Simulation summary

Formula & Symmetry & Functional & Remark & Calculated least direct gap [eV] \\
\hline
NaPrO$_2$ & #141 & HSE06 & 4f levels left out & 4.86 \\
Al$_2$(SeO$_3$)$_3$·6H$_2$O & #190 & HSE06 & - & 6.42 \\